First-principles data

- GaAs, As–H defect pair (As_Ga–H_i), charge 0, spin 1/2, about C3v symmetry, nucleus: As with 3 Ga at 2.43 Å, 4.06 Å from the atom with the most spin: HSE06 (remark: this charge is never the stable one; the isotropic part lacks core polarization; in a test radical the isotropic part was over 25% off the all-electron value) arsenic-75 hyperfine tensor eigenvalue with the smallest absolute value 96.3 MHz, intermediate-magnitude principal value of the ⁷⁵As hyperfine tensor 96.3 MHz, principal HFCC A(⁷⁵As), greatest in magnitude 154 MHz